Crystal & Space group & Case & Theory & Result \\
\hline
CaCdAsH & P63mc & on the lattice of CaCdPH & PBEsol+D3(BJ)-ATM & lowest optical phonon frequency at Γ (imaginary shown as negative) 68.88 cm⁻¹; direction-averaged optical dielectric constant 9.712; mean long-wavelength refractive index 3.116 \\
tetragonal Y2SiS & No. 123 & - & hybrid DFT (HSE06) & lowest optical phonon frequency at Γ (imaginary shown as negative) 111.1 cm⁻¹ \\
tetragonal Au2HfSr & No. 123 & cell parameters taken from SrHfPd2 & hybrid DFT (HSE06) & lowest optical phonon frequency at Γ (imaginary shown as negative) 77.17 cm⁻¹ \\
Na3InI2Cl4 & P-1 & +2% biaxial strain in the (001) plane & DFT-PBEsol & lowest optical phonon frequency at Γ (imaginary shown as negative) 24.78 cm⁻¹ \\
trigonal Zn2CaBaGe2 & No. 164 & cell parameters taken from BaCaZn2Sn2 & DFT (r2SCAN) & lowest optical phonon frequency at Γ (imaginary shown as negative) 47.51 cm⁻¹ \\
cubic niobium(II) oxide & No. 221 & +3% biaxial strain parallel to (110), zero out-of-plane strain & SevenNet-0 (machine-learned potential) & lowest optical phonon frequency at Γ (imaginary shown as negative) 37.90 cm⁻¹ \\
cubic Pb3MgO4 & No. 215 & - & GAM & lowest optical phonon frequency at Γ (imaginary shown as negative) -108.9 cm⁻¹ \\
cubic AgLiNaSb & No. 216 & - & DFT (LDA) & lowest optical phonon frequency at Γ (imaginary shown as negative) 107.7 cm⁻¹ \\
trigonal Cu2BaSrAs2 & No. 164 & - & DFT (r2SCAN) & lowest optical phonon frequency at Γ (imaginary shown as negative) 77.77 cm⁻¹ \\
orthorhombic Si2CSn & No. 42 & - & WC & lowest optical phonon frequency at Γ (imaginary shown as negative) 134.0 cm⁻¹ \\
tetragonal W3Ge4 & No. 139 & - & DFT (r2SCAN) & lowest optical phonon frequency at Γ (imaginary shown as negative) 109.9 cm⁻¹ \\
tetragonal TaZr2C2N & No. 139 & - & DFT-PBEsol & lowest optical phonon frequency at Γ (imaginary shown as negative) 147.8 cm⁻¹ \\
h-boron nitride & - & uniaxial strain ∥ [1-100]: -1.5% & rVV10 & lowest optical phonon frequency at Γ (imaginary shown as negative) 45.02 cm⁻¹ \\
monoclinic Zn2HgCdSe4 & No. 8 & - & PET-MAD-S 1.6+D3(BJ) (machine-learned potential) & lowest optical phonon frequency at Γ (imaginary shown as negative) 24.92 cm⁻¹ \\
tetragonal AuRb2H5 & No. 107 & - & DFT (r2SCAN) & lowest optical phonon frequency at Γ (imaginary shown as negative) 63.51 cm⁻¹; direction-averaged optical dielectric constant 2.958; mean long-wavelength refractive index 1.720 \\
PdGeTe & Pmn21 & - & DFT-PBEsol & lowest optical phonon frequency at Γ (imaginary shown as negative) 77.35 cm⁻¹; λep 0.333; electron MFP at 300 K 9.097 nm \\